How well do first-principles methods describe HfOsAs (P-62m)?

Band gap. Calculations give 0.00 eV with GGA-PBEsol, 0.00 eV with HSE, 0.00 eV with optB88-vdW, 0.00 eV with r²SCAN and 0.00 eV with MS-B86bl. Measurements give 0 eV (C22 (Fe2P type), a metal, no gap).